Q: What does r2SCAN give for Ge substituting for P in CrPS4 (space group C2/m) (1 in 6)?
A: The total spin moment per cell is 17 μB and the maximum site-projected spin moment is 2.835 μB.

Q: What does r2SCAN give for a magnesium dopant on an aluminum site (site 2 of 2) in monoclinic AlGa2N3 (space group Pm) (sublattice concentration 1/8) (remark: doubtful)?
A: The total spin moment per cell is 0.464 μB and the maximum site-projected spin moment is 0.087 μB.

Task: estimate the PBEsol+SOC result for a nitrogen dopant on an oxygen site in cubic zinc oxide (ZnO) (space group Pm-3n) (sublattice concentration 1/12).
Answer: total spin moment per cell 0.997 μB, maximum site-projected spin moment 0.296 μB and maximum on-site orbital magnetic moment (absolute value) 0.001 μB

Q: What does HSEsol give for a neutral vanadium interstitial in orthorhombic VTiW2O8 (space group Pmm2) (24-atom supercell)?
A: The total spin moment per cell is 8.081 μB and the maximum site-projected spin moment is 2.364 μB.

Task: estimate the LDA result for an oxygen dopant on a chlorine site in trigonal Cs3Cl2Br (space group P-3m1) (sublattice concentration 1/8).
Answer: total spin moment per cell 1.002 μB and maximum site-projected spin moment 0.733 μB

Q: What does LDA give for a phosphorus dopant on an oxygen site (site 2 of 2) in rhombohedral ScY3O6 (space group R-3) (sublattice concentration 1/24)?
A: The total spin moment per cell is 1 μB and the maximum site-projected spin moment is 0.730 μB.

Q: What does r2SCAN give for a gold dopant on a zinc site in LiNbO3-type zinc metagermanate (sublattice concentration 1/8)?
A: The total spin moment per cell is 1 μB and the maximum site-projected spin moment is 0.511 μB.

Q: What does PBEsol give for a neutral zinc-site vacancy (site 2 of 2) in rhombohedral Zn2HgMgTe4 (space group R3m) (32-atom supercell) (remark: doubtful)?
A: The total spin moment per cell is 0.172 μB and the maximum site-projected spin moment is 0.024 μB.

Task: estimate the TM result for a chlorine dopant on an oxygen site (next to 1 Ni and 3 Sc) in rhombohedral NiSc4CaO8 (space group R3m) (sublattice concentration 1/16).
Answer: total spin moment per cell 3 μB and maximum site-projected spin moment 1.594 μB

Q: What does PBEsol give for a neutral nitrogen-site vacancy (site 2 of 5) in orthorhombic Al7GaN8 (space group Fmm2) (64-atom supercell) (remark: doubtful: the cell isn't fully relaxed)?
A: The total spin moment per cell is 1 μB and the maximum site-projected spin moment is 0.078 μB.

Task: estimate the TM result for a neutral oxygen-site vacancy (next to 1 Rh) in trigonal BiRh2Ba3O9 (space group P-3m1) (30-atom supercell).
Answer: total spin moment per cell 4 μB and maximum site-projected spin moment 0.761 μB

Task: estimate the MS0 result for a silver dopant on a cadmium site in Sr2PbO4-type cadmium stannate (sublattice concentration 1/8).
Answer: total spin moment per cell 1 μB and maximum site-projected spin moment 0.432 μB